Simulation summary

NbPt3Rh, film, in (001) orientation,, ~8 Å slab cut parallel to {110} of the tetragonal parent structure, with Ti occupying the outermost Nb sites; HSE; mean density of states in a window of roughly ±0.2 eV centred on E_F: 0.515 states/eV per atom
LaMgPd2 (space group R-3m, #166), (11-20) surface, 9.0 Å thin film; r²SCAN; mean density of states in a window of roughly ±0.2 eV centred on E_F: 0.565 states/eV per atom